Computed values

monoclinic GaAl3As3Sb in Pm by LDA (remark: doubtful: it includes the strain energy of another functional's geometry) => mixing enthalpy with respect to Pmm2 Al4As3Sb and Pmm2 Ga4As3Sb 2.332 meV atom⁻¹